At the hybrid DFT (HSE06) level, the Mn_Ga–Sn_Ga pair in wurtzite GaN [P63mc, hexagonal] (charge +1, spin 2, about C1 symmetry, nucleus: Mn with 4 N at 1.94 to 2.06 Å, part of the defect and with the most spin) (remark: transition-metal guests' couplings missed their lab check; the orbital term is left out, and may be large) shows an isotropic ⁵⁵Mn HFC a_iso of -92.6 MHz and a uniaxial hyperfine parameter b of manganese-55 (defined by A∥ = a + 2b) of 23.7 MHz.